Relaxed structures from a DFT study of Sn on Al's site in LaAlO3 (R-3c)

They can include metastable forms and reference structures, such as a clean host or a free molecule. Learned potentials proposed many of the starting structures, and made any amorphous part.

A periodic cell (Al31La32O96Sn, charge +1), relaxed in HSE06:
160
Lattice="0 0 -13.0697 0 -12.3752 4.3566 -10.7172 6.1876 4.3566" pbc="T T T"
La -0.001 0 -9.884
La 0 -9.277 -9.797
O -1.24 -7.132 -9.798
O -0.204 -4.651 -9.806
O -3.934 -2.463 -9.793
O -1.253 -2.154 -9.791
O -2.886 0.017 -9.839
O -6.597 2.15 -9.798
La -8.036 4.638 -9.797
Al -2.713 1.557 -8.735
O -1.543 0.566 -7.666
O -4.151 0.94 -7.65
O -1.44 -8.659 -7.606
La -5.351 -6.186 -7.613
O -2.504 -6.18 -7.634
La -0.002 -6.2 -7.638
O -4.102 -4.001 -7.622
O -1.424 -3.704 -7.607
La -2.758 -1.608 -7.647
La -8.033 -1.539 -7.614
O -5.207 -1.548 -7.626
O -6.811 0.62 -7.602
O -7.853 3.105 -7.645
La -5.37 3.102 -7.638
O -9.469 5.27 -7.619
Al -8.035 -4.643 -6.53
Al -2.686 -4.646 -6.531
Al -5.367 0.002 -6.537
Sn -0.001 0 -6.534
Al -8.039 4.636 -6.537
O -3.923 -9.873 -5.454
La -2.684 -7.725 -5.454
O -3.94 -5.585 -5.46
O -8.216 -3.087 -5.457
O -3.917 -0.622 -5.466
La -8.033 1.539 -5.454
O -9.288 3.676 -5.482
O -1.235 -10.213 -5.428
O -5.554 -7.736 -5.443
O -0.164 -7.737 -5.438
O -1.26 -5.281 -5.445
O -6.613 -5.247 -5.427
La -5.371 -3.099 -5.43
O -2.886 -3.122 -5.42
O -1.255 -1.05 -5.392
O -6.602 -0.925 -5.432
O -9.279 -0.604 -5.448
O -5.513 1.548 -5.442
La -2.771 1.583 -5.421
Al -5.361 -6.187 -4.355
Al -0.001 -6.188 -4.356
Al -8.04 -1.547 -4.356
Al -10.711 3.06 -4.379
Al -5.36 3.094 -4.356
Al -2.706 -1.57 -4.332
La -0.016 -9.184 -3.29
O -4.105 -7.117 -3.273
O -6.784 -6.802 -3.255
O -1.419 -6.825 -3.27
O -10.552 -4.645 -3.266
La -8.035 -4.639 -3.271
O -5.166 -4.639 -3.268
La -2.684 -4.65 -3.257
O -6.8 -2.49 -3.263
O -9.485 -2.163 -3.291
O -4.133 -2.147 -3.264
La -5.37 0.002 -3.257
O -2.495 0.011 -3.281
O -9.461 2.128 -3.288
O -4.103 2.177 -3.27
O -6.778 2.455 -3.272
O -10.442 4.574 -3.317
O -2.502 -9.292 -3.249
O -1.464 -2.492 -3.224
O -7.854 -0.017 -3.25
La -0.001 0 -3.184
Al -2.682 -7.727 -2.175
Al -10.714 -3.092 -2.181
Al -5.36 -3.094 -2.177
Al -0.005 -3.096 -2.174
Al -8.037 1.54 -2.18
O -3.941 -8.643 -1.083
O -6.617 -8.365 -1.085
O -1.259 -8.316 -1.067
O -8.225 -6.199 -1.074
La -5.349 -6.189 -1.097
O -2.865 -6.171 -1.105
La 0.001 -6.175 -1.073
O -6.586 -4.041 -1.091
O -1.235 -4.025 -1.064
O -9.255 -3.695 -1.131
O -3.919 -3.698 -1.091
La -8.035 -1.538 -1.098
O -5.553 -1.549 -1.086
La -2.684 -1.548 -1.084
O -0.168 -1.543 -1.089
O -9.3 0.637 -1.084
O -3.935 0.614 -1.1
O -6.614 0.929 -1.081
La -10.703 2.996 -1.064
O -8.218 3.104 -1.105
La -5.349 3.086 -1.073
O -0.277 -10.762 -1.037
Al -0.008 -9.248 0.025
Al -8.014 -4.618 -0.023
Al -2.68 -4.64 0.002
Al -5.359 0 0
Al -0.001 0 0.001
O -9.464 -5.137 1.037
O -1.432 -9.864 1.127
La -7.948 -7.77 1.066
O -5.206 -7.736 1.088
La -2.687 -7.727 1.099
O -6.802 -5.565 1.112
O -1.44 -5.584 1.093
O -4.118 -5.263 1.077
O -7.833 -3.066 1.065
La -5.348 -3.088 1.075
O -2.504 -3.101 1.103
La -0.002 -3.098 1.086
O -9.459 -0.907 1.09
O -4.106 -0.94 1.072
O -6.78 -0.603 1.106
O -1.423 -0.625 1.089
O -10.555 1.55 1.083
La -8.035 1.537 1.1
O -5.165 1.548 1.088
La -2.684 1.55 1.086
O -6.796 3.686 1.1
O -9.484 4.025 1.073
Al -2.68 -10.824 2.183
Al -5.353 -6.19 2.182
Al -0.001 -6.188 2.179
Al -8.033 -1.542 2.177
Al -2.684 -1.544 2.176
Al -5.36 3.094 2.179
O -3.908 -6.808 3.247
O -1.25 -11.458 3.264
O -2.866 -9.293 3.291
O -6.568 -7.128 3.296
O -9.176 -6.754 3.311
La -7.962 -4.579 3.292
O -5.513 -4.64 3.272
La -2.687 -4.649 3.259
O -9.295 -2.483 3.253
O -6.618 -2.187 3.267
O -8.215 -0.008 3.28
La -5.369 -0.002 3.258
O -9.28 2.471 3.251
Al -8.006 -7.745 4.381
Al -2.68 -7.735 4.358
Al -5.36 -3.094 4.358
Al -8.039 1.548 4.357
O -4.122 -8.338 5.443
O -9.466 -4.034 5.437
O -6.786 -3.725 5.438
O -9.48 0.944 5.443
O -7.833 -6.205 5.484
O -10.516 -1.537 5.451
O -9.296 -5.563 7.626

A periodic cell (Al31La32O96Sn, charge -1), relaxed in HSE06:
160
Lattice="0 0 -13.0697 0 -12.3752 4.3566 -10.7172 6.1876 4.3566" pbc="T T T"
Al -2.679 -1.543 -10.89
Al -5.37 3.098 -10.878
O -2.812 0.058 -9.868
O -0.24 -4.689 -9.815
La -2.682 -4.635 -9.79
O -1.258 -2.17 -9.807
La -5.352 0.023 -9.802
La -0.123 -0.006 -9.795
La -8.05 4.641 -9.784
O -1.23 -7.082 -9.73
O -3.91 -2.387 -9.71
O -6.574 2.206 -9.735
Al -2.68 -7.728 -8.71
Al -5.359 -3.094 -8.688
Al -0.012 -3.149 -8.737
O -1.45 -3.782 -7.683
O -4.148 0.871 -7.716
O -9.494 5.17 -7.684
La -2.687 -10.818 -7.616
O -1.471 -8.701 -7.638
La -5.373 -6.19 -7.608
La -0.009 -6.18 -7.63
O -4.123 -4.057 -7.617
La -2.682 -1.562 -7.617
O -6.807 0.56 -7.637
O -1.482 0.592 -7.606
O -7.834 3.035 -7.616
La -5.362 3.092 -7.62
O -2.551 -6.24 -7.524
O -5.209 -1.61 -7.526
Al -0.04 -9.232 -6.558
Al -2.682 -4.627 -6.521
Al -5.347 0 -6.547
Al -8.103 4.529 -6.541
O -0.226 -7.605 -5.568
O -2.8 -3.011 -5.557
O -9.333 3.419 -5.555
O -5.511 -7.675 -5.475
O -8.155 -3.043 -5.518
O -9.26 -0.603 -5.471
O -3.887 -0.558 -5.458
La -8.009 1.495 -5.46
O -5.473 1.603 -5.538
O -1.266 -10.11 -5.371
O -3.922 -9.855 -5.443
La -2.689 -7.71 -5.431
O -9.277 -5.502 -5.389
O -6.61 -5.228 -5.418
O -1.259 -5.184 -5.413
La -5.351 -3.08 -5.444
O -6.577 -0.856 -5.379
O -1.211 -0.859 -5.371
O -3.937 -5.461 -5.336
Al -0.011 -6.173 -4.367
Al -8.038 -1.537 -4.359
Al -2.666 -1.542 -4.372
Al -2.696 -10.807 -4.35
Al -5.386 -6.168 -4.311
La -8.048 -4.612 -3.363
O -4.108 -2.276 -3.435
O -9.519 -2.209 -3.385
O -1.445 -6.867 -3.33
O -6.848 -6.836 -3.254
La -2.685 -4.623 -3.252
O -6.798 -2.468 -3.273
O -1.442 -2.509 -3.28
La -5.339 0.035 -3.315
O -4.095 2.138 -3.298
O -9.481 2.152 -3.251
O -6.782 2.383 -3.321
La -8.073 4.562 -3.266
O -2.566 -9.32 -3.188
O -4.135 -7.121 -3.25
O -10.581 -4.69 -3.188
O -2.56 -0.056 -3.175
O -7.921 -0.035 -3.206
O -10.589 4.584 -3.245
O -5.292 -4.676 -3.108
Al -0.004 -12.371 -2.182
Al -2.668 -7.727 -2.177
Al -5.277 -2.984 -2.183
Al -8.039 1.55 -2.172
O -5.219 -1.248 -1.348
O -2.787 -6.124 -1.169
O -0.14 -1.483 -1.187
La -2.662 -10.801 -1.093
O -0.141 -10.78 -1.133
O -6.6 -8.361 -1.076
O -1.245 -8.324 -1.078
La -5.304 -6.231 -1.093
O -3.817 -3.642 -1.139
O -9.385 -3.469 -1.083
La -7.966 -1.476 -1.093
La -2.668 -1.494 -1.089
O -6.611 0.967 -1.066
La -10.711 3.098 -1.089
O -8.162 3.13 -1.13
O -3.918 -8.571 -1.024
O -1.198 -3.963 -1.012
O -9.29 0.716 -1.024
O -3.869 0.843 -0.951
O -8.63 -6.686 -0.922
O -6.36 -3.284 -0.793
Sn -7.902 -4.728 -0.26
Al -5.353 -9.283 0.003
Al 0 -9.276 0.002
Al -2.671 -4.627 -0.008
Al -5.314 0.047 -0.021
O -1.438 -9.968 1.025
O -4.12 -5.333 1.011
O -6.76 -0.721 0.987
O -1.445 -0.682 1.026
O -9.491 3.962 1.015
La -2.672 -7.734 1.095
O -1.442 -5.597 1.081
O -9.56 -5.265 1.057
La -10.69 -3.093 1.074
La -0.017 -3.131 1.095
O -9.468 -0.953 1.056
O -4.095 -0.918 1.09
La -8.038 1.548 1.083
O -6.823 3.678 1.132
O -5.185 -7.818 1.192
O -6.779 -5.719 1.225
La -5.3 -3.052 1.187
O -2.564 -3.142 1.169
O -10.578 1.497 1.167
O -5.241 1.504 1.176
O -7.925 -3.161 1.274
Al -2.667 -10.799 2.185
Al -5.329 -6.216 2.216
Al -0.013 -6.201 2.184
Al -8.032 -1.546 2.18
Al -10.715 3.098 2.178
O -2.8 -9.184 3.169
O -9.255 -6.79 3.25
La -8.04 -4.641 3.229
O -5.478 -4.588 3.223
O -8.167 0.059 3.17
O -1.224 -11.407 3.271
La -5.344 -9.282 3.275
La -0.005 -9.267 3.263
O -3.895 -6.757 3.288
O -6.587 -2.108 3.308
La -10.716 0.005 3.26
O -9.259 2.51 3.26
O -6.537 -7.084 3.417
O -9.285 -2.371 3.359
Al -8.029 1.542 4.343
Al -8.028 -7.738 4.37
Al -10.716 6.181 4.359
O -4.144 -8.409 5.382
La -10.711 -6.186 5.446
O -9.478 -4.037 5.448
O -6.801 -3.784 5.387
La -8.048 -1.566 5.44
O -9.486 0.872 5.382
O -7.914 -6.237 5.526
O -10.596 -1.594 5.52
Al -8.042 -4.64 6.52

A periodic cell (Al31La32O96Sn, charge -1), relaxed in HSE06:
160
Lattice="0 0 -13.0697 0 -12.3752 4.3566 -10.7172 6.1876 4.3566" pbc="T T T"
O -1.419 -0.619 -11.974
Al -2.673 -1.545 -10.888
La -0.005 -9.266 -9.799
O -0.266 -4.722 -9.76
O -3.917 -2.452 -9.77
O -1.252 -2.18 -9.816
La -5.348 0.003 -9.796
O -2.843 -0.004 -9.794
La -0.073 -0.016 -9.795
Al -5.359 -3.091 -8.704
Al -0.006 -3.135 -8.739
Al -2.703 1.555 -8.715
O -1.458 -8.704 -7.694
O -7.808 3.093 -7.695
O -4.13 -8.328 -7.613
O -2.491 -6.191 -7.619
La -0.019 -6.171 -7.631
O -4.111 -4.035 -7.634
O -1.437 -3.706 -7.628
O -5.171 -1.566 -7.587
La -2.678 -1.552 -7.621
O -6.797 0.59 -7.612
O -1.462 0.625 -7.609
O -9.468 0.941 -7.619
O -4.132 0.92 -7.648
La -5.352 3.083 -7.615
O -9.459 5.233 -7.647
Al -0.086 -9.195 -6.536
Al -2.685 -4.627 -6.536
Al -5.345 -0.013 -6.527
Al -0.014 0 -6.534
Al -8.069 4.525 -6.536
O -0.404 -7.532 -5.603
O -9.35 3.418 -5.604
O -1.347 -10.174 -5.473
La -2.741 -7.726 -5.452
O -3.95 -5.566 -5.461
O -6.62 -5.28 -5.454
O -8.192 -3.091 -5.453
O -2.889 -3.062 -5.474
O -9.279 -0.636 -5.461
O -3.891 -0.586 -5.462
La -8.014 1.491 -5.452
O -3.968 -9.912 -5.447
O -5.565 -7.746 -5.403
O -1.277 -5.141 -5.404
La -5.344 -3.095 -5.443
O -6.585 -0.945 -5.404
O -1.233 -0.943 -5.446
O -5.507 1.52 -5.446
Al -0.034 -6.16 -4.382
Al -2.673 -1.535 -4.367
Al -5.353 3.07 -4.358
Al -10.71 -6.185 -4.335
Al -5.363 -6.181 -4.335
Al -8.04 -1.552 -4.335
La -8.038 -4.64 -3.44
O -2.552 -9.28 -3.251
O -4.112 -7.105 -3.261
O -1.424 -6.814 -3.259
O -5.159 -4.617 -3.292
La -2.656 -4.631 -3.275
O -1.438 -2.48 -3.262
O -9.496 -2.157 -3.292
O -4.132 -2.118 -3.337
O -7.866 -0.006 -3.262
La -5.351 0.013 -3.258
O -2.469 0.009 -3.257
O -9.462 2.176 -3.259
O -4.088 2.152 -3.291
O -6.762 2.433 -3.25
O -10.548 4.634 -3.309
La -0.057 -9.246 -3.236
O -6.802 -6.765 -3.187
O -10.497 -4.647 -3.187
O -6.816 -2.506 -3.186
La -8.039 4.576 -3.236
Al -2.683 -7.729 -2.175
Al -5.242 -3.061 -2.179
Al -8.04 1.542 -2.174
O -3.643 -3.617 -1.247
La -2.686 -10.819 -1.083
O -3.933 -8.647 -1.081
O -6.591 -8.454 -1.117
O -1.276 -8.352 -1.058
La -5.307 -6.242 -1.082
O -2.844 -6.18 -1.102
La -8.016 -1.474 -1.082
O -5.459 -1.481 -1.116
La -2.642 -1.496 -1.095
O -0.167 -1.529 -1.103
O -9.301 0.629 -1.102
O -3.921 0.659 -1.091
O -6.62 0.918 -1.082
La -10.712 3.105 -1.095
O -8.203 3.072 -1.057
La -5.362 3.084 -1.083
O -0.21 -10.848 -1.034
O -1.135 -4.056 -1.047
O -8.471 -6.722 -0.853
O -6.017 -3.976 -0.854
O -9.625 -3.222 -0.854
Sn -8.038 -4.639 -0.299
Al -0.001 -9.281 0.009
Al -2.639 -4.623 -0.026
Al -5.34 0.018 -0.001
O -4.097 -5.262 1.048
O -9.469 -0.915 1.048
O -1.416 -9.881 1.127
O -5.168 -7.764 1.103
La -2.675 -7.729 1.092
O -6.798 -5.667 1.15
O -1.429 -5.577 1.086
O -9.548 -5.199 1.149
O -7.768 -3.051 1.149
La -5.301 -3.061 1.12
O -2.511 -3.092 1.097
La -0.004 -3.116 1.082
O -4.083 -0.883 1.107
O -6.767 -0.591 1.104
La -8.044 1.55 1.092
La -2.693 1.549 1.098
O -10.531 1.553 1.085
O -5.177 1.574 1.065
O -6.81 3.716 1.128
O -9.478 4.034 1.079
Al -2.674 -10.808 2.186
Al -5.35 -6.198 2.179
Al -0.008 -6.197 2.177
Al -8.032 -1.533 2.179
Al -10.704 3.093 2.177
Al -5.378 3.09 2.186
O -1.261 -7.157 3.239
O -9.277 -6.819 3.25
La -8.038 -4.64 3.189
O -9.246 2.487 3.238
O -1.247 -11.416 3.309
O -2.905 -9.263 3.252
O -6.575 -7.132 3.323
O -3.925 -6.782 3.267
O -5.531 -4.624 3.251
La -2.691 -4.64 3.262
O -9.305 -2.477 3.25
O -6.611 -2.127 3.322
La -10.712 -0.009 3.262
O -8.239 -0.007 3.268
O -6.6 2.117 3.252
La -8.048 4.63 3.27
Al -2.692 -7.733 4.346
Al -8.032 1.537 4.346
Al -8.036 -7.734 4.366
La -10.702 -6.175 5.439
O -7.88 -6.186 5.444
La -5.376 -6.178 5.439
O -9.457 -4.003 5.444
O -6.778 -3.729 5.444
La -8.036 -1.565 5.439
O -10.524 -1.541 5.435
Al -8.038 -4.639 6.495
O -9.302 -5.548 7.616

A periodic cell (Al31La32O96Sn, charge +1), relaxed in DD-r2SCAN (22.6% exact exchange):
160
Lattice="0 0 -13.0462 0 -12.3347 4.3487 -10.6821 6.1673 4.3487" pbc="T T T"
O -1.401 -0.651 -11.958
La 0 0 -9.865
La 0.001 -9.245 -9.779
O -1.255 -7.076 -9.783
O -0.166 -4.635 -9.79
O -3.937 -2.429 -9.778
O -1.267 -2.177 -9.775
O -2.842 0.014 -9.818
O -6.596 2.176 -9.783
La -8.007 4.622 -9.779
Al -2.703 1.553 -8.72
O -1.511 0.604 -7.657
O -1.414 -8.603 -7.599
La -5.332 -6.168 -7.601
O -2.527 -6.162 -7.617
La -0.001 -6.18 -7.621
O -4.072 -3.964 -7.611
O -1.404 -3.724 -7.597
La -2.744 -1.597 -7.635
La -8.008 -1.533 -7.602
O -5.214 -1.544 -7.612
O -6.766 0.645 -7.595
O -4.114 0.907 -7.632
O -7.86 3.092 -7.627
La -5.352 3.09 -7.621
O -9.42 5.28 -7.608
Al -8.008 -4.627 -6.519
Al -2.676 -4.63 -6.52
Al -5.348 0.002 -6.525
Sn 0 0 -6.523
Al -8.012 4.621 -6.526
O -3.925 -0.646 -5.45
O -9.273 3.699 -5.468
O -1.251 -10.149 -5.425
O -3.93 -9.873 -5.442
O -5.5 -7.709 -5.435
La -2.676 -7.702 -5.443
O -0.135 -7.71 -5.431
O -3.941 -5.536 -5.448
O -6.607 -5.26 -5.418
O -1.27 -5.286 -5.434
O -8.156 -3.078 -5.446
La -5.352 -3.089 -5.424
O -2.842 -3.108 -5.415
O -1.278 -1.005 -5.385
O -6.599 -0.893 -5.427
O -9.268 -0.633 -5.436
La -8.008 1.533 -5.444
O -5.468 1.544 -5.434
La -2.755 1.578 -5.41
Al -10.676 3.05 -4.372
Al -5.342 -6.167 -4.348
Al 0 -6.167 -4.348
Al -2.697 -1.564 -4.325
Al -8.012 -1.543 -4.349
Al -5.341 3.084 -4.348
La -0.011 -9.16 -3.286
O -4.074 -7.066 -3.268
O -6.745 -6.81 -3.252
O -1.398 -6.827 -3.264
O -10.546 -4.63 -3.26
La -8.007 -4.624 -3.266
O -5.184 -4.625 -3.261
La -2.677 -4.633 -3.252
O -6.757 -2.451 -3.261
O -9.432 -2.185 -3.28
O -4.098 -2.174 -3.256
La -5.351 -0.001 -3.253
O -2.52 0.008 -3.27
O -9.412 2.151 -3.281
O -4.073 2.195 -3.266
O -6.74 2.424 -3.264
O -10.452 4.557 -3.309
O -2.524 -9.258 -3.247
O -1.435 -2.455 -3.227
O -7.859 -0.015 -3.247
La 0 0 -3.18
Al -2.672 -7.702 -2.171
Al -10.679 -3.081 -2.178
Al -5.341 -3.084 -2.174
Al -0.004 -3.086 -2.17
Al -8.01 1.535 -2.176
O -3.943 -8.592 -1.083
O -6.609 -8.363 -1.082
O -1.271 -8.319 -1.067
O -8.163 -6.176 -1.077
La -5.332 -6.167 -1.094
O -2.824 -6.153 -1.101
La 0 -6.155 -1.075
O -6.585 -3.994 -1.091
O -1.251 -3.983 -1.068
O -9.248 -3.712 -1.121
O -3.926 -3.717 -1.087
La -8.006 -1.534 -1.095
O -5.499 -1.542 -1.087
La -2.676 -1.544 -1.082
O -0.136 -1.538 -1.088
O -3.938 0.643 -1.096
O -9.285 0.66 -1.084
O -6.609 0.899 -1.08
La -10.671 2.993 -1.062
O -8.159 3.091 -1.101
La -5.331 3.077 -1.075
O -0.23 -10.725 -1.038
Al -0.007 -9.217 0.024
Al -7.986 -4.603 -0.023
Al -2.671 -4.625 0.001
Al -5.341 0 0
Al 0 0 0.001
O -9.405 -5.163 1.037
O -1.41 -9.866 1.12
La -7.928 -7.745 1.063
O -5.215 -7.711 1.086
La -2.675 -7.701 1.096
O -6.758 -5.521 1.102
O -1.415 -5.534 1.088
O -4.084 -5.274 1.079
O -7.841 -3.059 1.067
La -5.331 -3.078 1.076
O -2.527 -3.09 1.098
La -0.001 -3.089 1.083
O -9.413 -0.882 1.086
O -4.076 -0.908 1.07
O -6.742 -0.631 1.1
O -10.548 1.542 1.083
La -8.007 1.534 1.095
O -5.183 1.541 1.088
La -2.676 1.545 1.083
O -6.753 3.706 1.094
O -9.432 3.982 1.077
Al -2.671 -10.789 2.179
Al -5.335 -6.17 2.177
Al 0 -6.167 2.175
Al -8.007 -1.537 2.173
Al -2.675 -1.54 2.171
Al -5.341 3.084 2.175
O -3.916 -6.812 3.248
O -9.279 -2.444 3.249
O -1.263 -11.447 3.26
O -2.823 -9.26 3.28
O -6.568 -7.074 3.284
O -9.172 -6.772 3.31
La -7.939 -4.571 3.287
O -5.469 -4.624 3.264
La -2.675 -4.634 3.254
O -6.611 -2.203 3.263
O -8.156 -0.005 3.269
La -5.351 0.001 3.253
O -9.269 2.435 3.251
Al -2.671 -7.71 4.35
Al -5.341 -3.084 4.349
Al -8.012 1.542 4.349
Al -7.98 -7.72 4.373
O -4.087 -8.344 5.435
O -9.416 -3.991 5.427
O -6.746 -3.739 5.43
O -10.517 -1.533 5.443
O -9.428 0.908 5.435
O -7.841 -6.182 5.47
O -9.282 -5.517 7.611

A periodic cell (Al31La32O96Sn, charge -1), relaxed in DD-r2SCAN (22.6% exact exchange):
160
Lattice="0 0 -13.0462 0 -12.3347 4.3487 -10.6821 6.1673 4.3487" pbc="T T T"
Al -5.352 3.083 -10.861
O -0.206 -4.682 -9.791
La -2.673 -4.63 -9.775
O -1.272 -2.195 -9.79
La -5.338 0.015 -9.787
O -2.78 0.047 -9.844
La -0.113 -0.012 -9.785
La -8.025 4.619 -9.769
O -1.249 -7.039 -9.724
O -3.916 -2.362 -9.702
O -6.576 2.22 -9.729
Al -5.341 -3.089 -8.676
Al -0.012 -3.14 -8.722
O -1.425 -3.794 -7.661
O -4.112 0.84 -7.691
O -9.449 5.189 -7.664
La -2.677 -10.784 -7.608
O -1.447 -8.636 -7.62
La -5.354 -6.171 -7.595
La -0.009 -6.164 -7.619
O -4.091 -4.011 -7.601
La -2.674 -1.557 -7.606
O -6.766 0.591 -7.624
O -1.454 0.619 -7.598
O -7.846 3.028 -7.613
La -5.348 3.08 -7.607
O -2.576 -6.215 -7.525
O -5.228 -1.6 -7.528
Al -0.04 -9.214 -6.551
Al -2.675 -4.618 -6.512
Al -5.334 -0.004 -6.535
Al -0.002 -0.001 -6.531
Al -8.076 4.513 -6.53
O -5.46 -7.662 -5.46
O -0.17 -7.606 -5.54
O -8.097 -3.043 -5.504
O -2.757 -3.017 -5.533
O -9.251 -0.639 -5.463
O -3.899 -0.601 -5.451
O -5.43 1.586 -5.519
O -9.319 3.436 -5.546
O -1.282 -10.062 -5.374
O -3.93 -9.863 -5.435
La -2.679 -7.695 -5.423
O -9.268 -5.467 -5.391
O -6.607 -5.251 -5.413
O -1.273 -5.216 -5.411
La -5.338 -3.077 -5.432
O -6.578 -0.836 -5.381
O -1.231 -0.837 -5.377
La -7.993 1.491 -5.45
O -3.944 -5.428 -5.339
Al -0.012 -6.158 -4.357
Al -8.012 -1.538 -4.354
Al -2.66 -1.543 -4.365
Al -2.688 -10.779 -4.345
Al -5.368 -6.153 -4.306
Al -5.338 3.077 -4.349
O -4.071 -2.299 -3.413
O -9.465 -2.23 -3.37
O -1.422 -6.876 -3.321
La -8.025 -4.606 -3.341
O -1.417 -2.467 -3.275
O -6.755 -2.426 -3.269
La -5.324 0.029 -3.303
O -4.068 2.161 -3.29
O -6.744 2.352 -3.309
La -8.042 4.549 -3.256
O -10.578 4.573 -3.25
O -2.587 -9.289 -3.197
O -4.101 -7.069 -3.246
O -6.803 -6.845 -3.246
O -10.593 -4.67 -3.207
La -2.676 -4.611 -3.249
O -2.586 -0.054 -3.184
O -7.932 -0.032 -3.211
O -9.433 2.172 -3.247
O -5.305 -4.655 -3.12
Al -2.659 -7.71 -2.177
Al -5.269 -2.978 -2.179
Al -8.014 1.541 -2.17
O -5.167 -1.262 -1.333
O -2.743 -6.117 -1.159
O -0.104 -1.494 -1.174
La -2.657 -10.777 -1.094
O -0.109 -10.756 -1.127
O -6.6 -8.371 -1.077
O -1.258 -8.338 -1.082
La -5.285 -6.213 -1.092
La -0.001 -6.17 -1.096
O -3.845 -3.676 -1.123
O -9.365 -3.544 -1.107
La -7.969 -1.474 -1.095
La -2.657 -1.505 -1.091
O -6.607 0.921 -1.073
La -10.681 3.079 -1.09
O -8.102 3.11 -1.122
La -5.33 3.078 -1.081
O -3.924 -8.533 -1.034
O -1.225 -3.925 -1.024
O -9.282 0.737 -1.029
O -3.882 0.857 -0.962
O -8.577 -6.65 -0.925
O -6.377 -3.247 -0.803
Sn -7.862 -4.719 -0.26
Al 0 -9.252 -0.001
Al -2.663 -4.618 -0.007
Al -5.3 0.039 -0.023
Al -0.002 -0.011 -0.003
Al -8.003 4.618 0.012
O -1.415 -9.965 1.027
O -4.079 -5.346 1.024
O -6.723 -0.743 0.991
O -1.425 -0.71 1.028
O -9.437 3.917 1.021
La -2.663 -7.713 1.09
O -1.417 -5.549 1.077
O -9.496 -5.278 1.065
La -10.652 -3.092 1.072
La -0.016 -3.12 1.088
O -9.421 -0.919 1.059
O -4.068 -0.891 1.089
La -8.01 1.542 1.082
O -6.778 3.698 1.125
O -5.203 -7.789 1.176
O -6.731 -5.657 1.22
O -7.941 -3.145 1.246
O -2.583 -3.13 1.157
La -5.282 -3.044 1.172
O -10.582 1.494 1.153
O -5.258 1.5 1.162
Al -2.661 -10.772 2.178
Al -5.31 -6.2 2.211
Al -0.013 -6.185 2.178
Al -8.006 -1.546 2.172
Al -2.671 -1.542 2.175
Al -10.681 3.082 2.171
O -2.754 -9.17 3.174
O -9.247 -6.807 3.246
La -8.014 -4.633 3.223
O -5.425 -4.585 3.226
O -8.108 0.045 3.175
O -1.243 -11.415 3.256
La -0.006 -9.247 3.254
O -3.903 -6.78 3.28
O -9.274 -2.347 3.341
O -6.585 -2.146 3.292
O -9.252 2.458 3.252
O -6.544 -7.039 3.392
Al -2.672 -7.708 4.35
Al -8.004 1.532 4.334
O -4.108 -8.412 5.378
La -10.676 -6.169 5.432
O -9.429 -3.995 5.437
O -6.76 -3.801 5.383
La -8.019 -1.561 5.429
O -9.435 0.842 5.38
O -7.921 -6.215 5.504
O -10.594 -1.588 5.497
Al -8.016 -4.629 6.509
